DFT results

r2SCAN predicts that IKO₃ (space group #11) has a net magnetization of 0.00 μB per atom.
r2SCAN gives Al₂CaSi₂ (space group #164) a smallest unscreened plasma frequency for any polarisation direction of 0.91 eV, a maximum directional plasma frequency ωp,max of 1.51 eV, a √⟨v_F²⟩ of 3.92 10⁵ m/s, a ρλ product of 113.8 10⁻¹⁶ Ω m², a ρ × λ (best axis) of 93.1 10⁻¹⁶ Ω m² and a highest ρλ among the transport axes of 205.1 10⁻¹⁶ Ω m².
r2SCAN+rVV10 predicts that C₄O₄Pb (space group #140) has a volume of 12.4 Å^3/atom.
HSE06 predicts that Cl₆CsHfK (space group #216) has a theoretical energy band gap of 5.52 eV.
r2SCAN, for one domain at 0 K predicts that Li₂O₃Ti (space group #44) has a magnitude of d33 along [001] of 29.5 pC/N.
r2SCAN predicts that L21 Au₂InYb has a room-temperature resistivity of 17.5 micro-ohm cm.
r2SCAN gives H₂Na₂O (space group #11) a volume of 11.5 Å^3/atom.
r2SCAN+rVV10 gives AlCl₆KRb₂ (space group #225) a formation energy per atom of -2.15 eV atom⁻¹.